DFT results

lanthanum niobium oxide La3NbO7 (space group Cmcm) | HSE06 | calculated band gap: 4.46 eV [measured: La3NbO7 (phase not stated): band gap 3.9 eV (powder)]
barium titanium tin oxide Ba4TiSn3O12 (space group P4/mmm) | G0W0 with spin-orbit coupling | calculated band gap: 2.93 eV
BaO6Te2 (space group Cmcm) | r²SCANh | calculated band gap: 3.34 eV
rhodium thallium sulfide Rh3Tl2S2 (space group R-3m) | r²SCAN+rVV10 | calculated band gap: 0.00 eV